ordered In₀.₅Ga₀.₅As in Cm, (010) slab, 6.2 Å film; DFT (PBEsol); calculated band gap: 0.3 eV; vs experiment: bulk In0.5Ga0.5As (alloy, F-43m): band gap 0.81 eV
ordered Al₀.₇₅Ga₀.₂₅P in P4̄3m; DFT (PBE); density ρ: 2.728 g/cm^3; mean nearest-neighbor separation: 2.384 Å; a: 5.508 Å; avg. distance from Al to its 4 NNs: 2.383 Å; avg. distance from Ga to its 4 NNs: 2.391 Å
InBAs₂ in R3m, (112̄0) slab, 5.7 Å film; DFT-LDA; surface formation energy: 0.3 J/m²
InGaAl₄Sb₆ in P3m1, neutral Al on the Sb site (site 4 of 6), 36-atom cell; r2SCAN meta-GGA (remark: doubtful); calculated largest Eg near the Fermi energy: 0.736 eV
TiO₂-B, (001) slab, 12.7 Å film; DFT (PBE); surface formation energy: 0.4 J/m²; vs experiment: TiO2 (rutile, P42/mnm): mean surface energy 2.2 J/m² (surface enthalpy)
TaSiC₂ in P3m1, (112̄0) slab, 8.0 Å film; DFT (PBE); surface formation energy: 1.8 J/m²
Li₂CuS₂ in Pmm2; DFT (PBE); DOS near EF (about ±0.4 eV): 0.534 states/eV per atom
ordered Ta₀.₅Nb₀.₅Al₃ in C2/m; PET-OMat-S (machine-learned potential); Hill-averaged shear modulus GH: 91.82 GPa; isotropic Young's modulus in the Voigt–Reuss–Hill (VRH) scheme: 221.8 GPa
Ba2Pd7Hg3O14 in C2/m, Pt substituting for Pd (site 4 of 4), 1 in 7; SevenNet-l3i5 (machine-learned potential); substitution energy E_sub: -0.3 eV
ScGaS₃ in P3m1, atomically thin sheet, 1 layer; DFT-LDA (remark: doubtful: it includes the strain energy of another functional's geometry); ΔEf: -1.4 eV atom⁻¹
ordered SnS₁.₈Se₀.₂ in Cm, atomically thin sheet, 2 layers; PBE+D3(BJ); hole effective mass (harmonic mean over directions): 0.461 m_e
In₂GaSb₃ in Imm2, (010) slab, 13.5 Å film; HSE06 hybrid DFT; VBM depth below vacuum: 4.8 eV
Cs2SbCl6 in I41/amd, neutral Cs vacancy, 36-atom cell; DFT (PBEsol) (remark: doubtful); net magnetic moment of the simulation cell (spin only): 0.219 μB; largest on-site spin moment: 0.023 μB
CuAu-ordered GaAs₀.₅Sb₀.₅, Sn at the Sb position, under +2.4% of biaxial strain in the (001) plane, 12.5% Sn; DFT (PBEsol); a: 4.278 Å; unit-cell parameter c: 5.745 Å; ⟨dNN⟩ (dopant site, 4-fold coordination): 2.599 Å; per-atom volume change ΔV/V0: 0.139 %
CSi₃ in P3m1, (112̄0) slab, 5.1 Å film; RPBE; calculated band gap: 0.0 eV
MoS₂, atomically thin sheet; DFT (PBEsol); CBM depth below vacuum: 4.1 eV